amorphous phase of In-Ga-Zn-O with 4:2:3 cation stoichiometry, In atom (neighbours O at 2.02, 2.15, 2.15, 2.23 and 2.37 Å; nearest metal Zn at 2.96 Å; 2.27 Å from the defect) at an O vacancy holding one H (charge 0; as H on metal; the missing O was bonded to 1 In, 1 Ga and 2 Zn; nearest metals In at 1.7 Å, In at 2.2 Å, In at 2.3 Å, Zn at 2.9 Å and Ga at 3.4 Å) by LAK on r2SCAN geometries (remark: not checked against measurements; a learned potential made the glass; the isotropic part lacks core polarization; this form is never the stable one in HSE06) => isotropic hyperfine interaction with the indium-115 nucleus 469 MHz, ¹¹⁵In HFCC (smallest-magnitude principal component) 430 MHz, principal value of A(¹¹⁵In) with the second-largest magnitude 431 MHz, largest-magnitude eigenvalue of the In-115 hyperfine matrix 545 MHz